InZn2Nb (P4/mmm) (fixed NbZn2Al cell) was studied in WC, where its density of states within about 0.2 eV of the Fermi level equals 0.214 states/eV per atom and its mean Fermi velocity equals 7.406 10⁵ m/s.
Within HSE06+D3(BJ), C10H8BrN3O2 (P21/m) (biaxially strained by -1% in the (001) plane) is found to have a computed band gap of 3.3 eV.
Co7Ge (Fm-3m) was studied in PBEsol, where its volume equals 11 Å³ per atom.
Within r2SCAN, Sb2Ga2S5Se (C2) is found to have a bulk modulus of 23 GPa.